Ba-doped rock-salt MgO (4 Ba replacing Mg in 16 formula units), single stress-free SQS cell, P1, axes apc ≤ bpc ≤ cpc
functional: LDA
remark: the same calculation in r2SCAN+rVV10 missed its lab check; the rock-salt cell is probably only metastable; the rock-salt cell is partly reconstructed
ω_soft (E ∥ b): 88 1/cm
soft-mode frequency (E ∥ c): 136 1/cm
proportion of the ionic dielectric response along a arising from the soft phonon: 0.10
relative contribution of the soft mode to the lattice dielectric constant along b: 0.09